DFT results

| compound | space group | method | density of electronic states g(E) within roughly 0.4 eV on either side of the Fermi level [states/eV per atom] | Hill-averaged shear modulus G_H [GPa] | Hill-averaged Young's modulus [GPa] | elastic modulus C11 [GPa] | elastic modulus C12 [GPa] | elastic modulus C13 [GPa] |
|---|---|---|---|---|---|---|---|---|
| zirconium manganese silicide Zr6MnSi2 | P-62m | DFT (PBEsol) | 1.005 | 50.87 | 134.8 | 206.7 | 84.18 | 110.8 |